Calculated properties

| Compound | Symmetry | Case | Functional | Remark | ²⁷Al isotropic hyperfine coupling constant [MHz] | ²⁷Al dipolar hyperfine coupling b (A_∥ = a_iso + 2b) [MHz] |
|---|---|---|---|---|---|---|
| wurtzite aluminum nitride | P6_3mc | complex of a substitutional Y impurity at the Al site and a substitutional Zn impurity at the Al site, charge 0, spin 1/2, about Cs symmetry, nucleus: Al with 4 N at 1.85 to 1.89 Å, 1.87 Å from the atom with the most spin, mean of 2 alike | PBEsol on HSE06 geometries | the isotropic part lacks core polarization | -15.0 | 0.41 |